InGaZnO4 in a low-density amorphous state at 5.24 g/cm³, O atom (bonded to 2 In and 2 Zn; 2.57 Å from the defect) at interstitial H (charge +1; as a hydroxyl; nearest metals Ga at 2.3 Å, Zn at 2.5 Å, In at 2.6 Å, Ga at 2.8 Å and Zn at 3.4 Å) by r2SCAN (remark: not checked against measurements; a learned potential made the glass; includes a lasting rearrangement of the glass; without the cell's charged background, about 0.2 eV higher per unit of positive charge; with the core hole its sign may differ) → initial-state O 1s binding-energy shift (relative to its element's mean in the defect-free film) 0.02 eV, initial-state O 1s binding-energy shift (relative to the same atom without the defect) 0.34 eV